Calculations on substitutional tantalum on the gallium site (Ta_Ga) in monoclinic Ga2O3 (charge +1, spin 1/2, on the Ga site with 6 O at a mean 2.00 Å, about Cs symmetry, nucleus: Ta with 6 O at 1.97 to 2.14 Å, part of the defect and with the most spin) with PBEsol on HSE06 geometries (remark: transition-metal guests' couplings missed their lab check; sensitive to the k-mesh; much of the isotropic part may be the PAW potential's error; the PAW potential made test molecules' isotropic parts too large; rough, as it's sensitive to the k-mesh; the orbital term is left out, and may be large; the isotropic part lacks core polarization) yield an isotropic ¹⁸¹Ta hyperfine coupling a of 135 MHz.
With hybrid DFT (HSE06), we obtain for N on O's site next to Ta on Hf's site in monoclinic HfO2 (P21/c) (charge +1, spin 1/2, on the O site with 3 Hf at a mean 2.08 Å, about C1 symmetry, nucleus: Ta with 6 O at 1.94 to 2.17 Å and 1 N at 2.02 Å, part of the defect, 2.02 Å from the atom with the most spin) (remark: transition-metal guests' couplings missed their lab check; this charge is never the stable one; the PAW potential made test molecules' isotropic parts too large; the isotropic part lacks core polarization; in a test radical the isotropic part was over 25% off the all-electron value) an isotropic ¹⁸¹Ta hyperfine coupling a of -74.5 MHz.
Calculations on substitutional tantalum on the silicon site (Ta_Si) in 4H-SiC (4H polytype, charge -1, spin 1, on the quasi-cubic site of Si, about C3v symmetry, nucleus: Ta with 5 C at 2.07 to 2.77 Å, part of the defect and with the most spin) with PBEsol on HSE06 geometries (remark: transition-metal guests' couplings missed their lab check; much of the isotropic part may be the PAW potential's error; the PAW potential made test molecules' isotropic parts too large; the orbital term is left out, and may be large; the isotropic part lacks core polarization) yield an isotropic ¹⁸¹Ta hyperfine coupling a of -108 MHz.
With DD-PBE0 on HSE06 geometries, we obtain for substitutional gallium on the hafnium site complexed with substitutional tantalum on the hafnium site (Ga_Hf–Ta_Hf) in ordered Hf0.5Zr0.5O2 (Pc) (polar orthorhombic phase, Hf and Zr in alternate (001) planes, charge -1, spin 1/2, about C1 symmetry, nucleus: Ta with 7 O at 1.98 to 2.33 Å, part of the defect and with the most spin) (remark: transition-metal guests' couplings missed their lab check; much of the isotropic part may be the PAW potential's error; the PAW potential made test molecules' isotropic parts too large; the orbital term is left out, and may be large; the isotropic part lacks core polarization) an isotropic ¹⁸¹Ta hyperfine coupling a of -534 MHz.